First-principles data

r2SCAN+D3(BJ)-ATM gives La2Au4Zn3Cd (C222, orthorhombic) a formation energy of -0.60 eV per atom. r2SCAN+SOC predicts that TiMoSi2C4 (P3m1, trigonal) has a volume of 11.7 Å³ per atom. r²SCAN predicts that BaHfSb2O8 (C2/m, monoclinic) has a lowest optical phonon at the zone centre (negative if imaginary) of -28.52 cm⁻¹, a mean electronic relative permittivity of 3.324 and a long-wavelength refractive index (mean over directions) of 1.823. PET-OMat-S (machine-learned potential) gives Ti3Pt4 (I4/mmm, tetragonal) an elastic constant C44 of 76.95 GPa and a Poisson's ratio (Hill average) of 0.352.